Calculated properties

* near-interface V_O, SiO2 on Si-strained Si0.5Ge0.5(001), 0.9 Å into the Si0.5Ge0.5 from interface 1, total charge 0, reaction: Si-Si + HCl → Si-Cl + H-Si: DFT (r2SCAN) (remark: one path at one site in one model; not checked against measurements) initial-state energy, E_IS, with the lone neutral site and HCl in the gas phase as the energy zero 0.58 eV, E_TS relative to neutral site + HCl(g) 1.09 eV, energy change from the isolated neutral site and gaseous HCl to the final state -0.74 eV
* regular Al-O bond near the interface of Al2O3 on cation-terminated In0.5Ga0.5As(001), 1.3 Å into the amorphous Al2O3 from interface 1, the upper cation-terminated (001) face of In0.5Ga0.5As against Al2O3, total charge 0, reaction: among the atoms of Al-O + HCl, a step that breaks In-Cl, O-Al, Al-O and O-H and forms As-In, O-H, Al-O and Al-Cl: RPBE (remark: one path at one site in one model; an end point may not be fully relaxed; not checked against measurements) initial-state energy, E_IS, with the lone neutral site and HCl in the gas phase as the energy zero 0.25 eV